Computed values

At the DD-PBE0 level, a-In-Zn-O (In:Zn = 1:3) containing an O_i defect (at a site where it rests at charge 0 as a peroxide ion, with O bonded to Zn at 1.98 Å, In at 2.18 Å, and O bonded to Zn at 1.94 Å, Zn at 2.08 Å, In at 2.27 Å, Fermi level at the conduction band minimum, against ½O2) (remark: a learned potential made the glass; not checked against measurements, and a related check on crystals missed; one site in one model) shows an E_form, charge state -2 of -1.10 eV.

According to ωB97M-V//ωB97X-D3(BJ), the gas-phase dissociative ionization e⁻ + GeH2I2 → GeH2I⁺ + I + 2 e⁻ (remark: not checked against measurements) has a thermochemical threshold at 0 K of 10.30 eV.

At the transition-state theory on HSE06-D3(BJ)//r2SCAN+rVV10 level, the reaction [C6H5O]* + MoCl5 → Cl* + [C6H5O]MoCl4 at a full inhibitor layer of phenol (bound by phenol + OH* → C6H5O* + H2O; 3.6 per nm²) on amorphous Al2O3 film surface with an areal OH density of 7.2/nm² (1.11 nm² cell, gas at 10 Pa) (remark: not checked against measurements; from a constrained structure, not a true saddle; its electronic state is in doubt; one patch of a glass that a learned potential made; the constraint may raise the top; the products lie above the transition state; the slab has a lower form; with estimated vibrations) shows a log10 of the net turnover frequency in s⁻¹ at 250 °C, neglecting competing reactions of -5.5, a log10 of the net turnover frequency in s⁻¹ at 400 °C, neglecting competing reactions of -4.8 and a log10 of the net turnover frequency in s⁻¹ at 550 °C, neglecting competing reactions of -4.4.

According to rev-vdW-DF2//r2SCAN+rVV10, ZrCl4 adsorbed on the hydroxylated (0001) surface of wurtzite ZnO with 5.6 bridging OH per nm² (coverage 0.92 per nm², intact) (remark: not checked against measurements; the slab has an unscreened polarization field; a bond of the surface opens) has an adsorption energy E_ads (negative = exothermic) of -3.45 eV.